Simulation summary

Au<sub>2</sub>Sn<sub>2</sub>O<sub>3</sub> [P1, #1] by r2SCAN+rVV10 => total magnetic moment per atom 0.0 Bohr magnetons per atom
KLaNiN2 [R-3m] by r²SCAN => total magnetic moment per atom 0.0 Bohr magnetons per atom
HfMo<sub>3</sub>O<sub>6</sub> [P2/m, #10] by r²SCAN (remark: the magnetic order is undecided) => total magnetic moment per atom 0.0 Bohr magnetons per atom
CuIn<sub>2</sub>WO<sub>4</sub> [P1, #1] by r²SCAN (remark: the magnetic order is undecided) => total magnetic moment per atom 0.0 Bohr magnetons per atom